Crystal  Theory  Shortest interatomic distance across the interface [angstrom]
C49 ZrSi2(001)/cubic C(110)  r²SCAN+rVV10  1.91